{"formula": "HInO2", "sg": "R3m", "xc": "PBEsol+D3(BJ)", "remark": "doubtful", "formation energy [eV/atom]": -1.6}